Computed values

1. O vacancy close to the o-HfO2(100)/a-SiO2 heterointerface, 5.0 Å into the amorphous SiO2 from interface 1, total charge 0, reaction: Si-Si + H2O → Si-OH + H-Si: HSE06 + transition-state theory with a kT/h prefactor (remark: one path at one site in one model; may include a change elsewhere in the stack; the start differs between HSE06 and r2SCAN; not checked against measurements) log₁₀ of the forward reaction rate (s⁻¹) including zero-point energy at 125 °C -4.1, log₁₀ of the forward reaction rate (s⁻¹) including zero-point energy at 400 °C 3.1
2. a Ge dangling bond (backed by two Si and one Ge) near the interface of SiO2 on relaxed Si0.5Ge0.5(001), 0.9 Å into the Si0.5Ge0.5 from interface 1, total charge 0, reaction: Ge-H + HF → Ge-F + H2: HSE06 + transition-state theory with a kT/h prefactor (remark: one path at one site in one model; not checked against measurements) log₁₀ of the forward reaction rate (s⁻¹) including zero-point energy at 125 °C -9.3, log₁₀ of the forward reaction rate (s⁻¹) including zero-point energy at 400 °C 0.0, decadic logarithm of the ZPVE-corrected rate constant of the reverse reaction in s⁻¹ at 125 °C 1.4, decadic logarithm of the ZPVE-corrected rate constant of the reverse reaction in s⁻¹ at 400 °C 6.3